At the HISS+SOC level, a (010)-oriented monoclinic Au2Rb4O surface [C2/m] (t_film = 10.8 Å) (remark: doubtful: it includes the strain energy of another functional's geometry) shows a surface energy of 0.18 J/m2.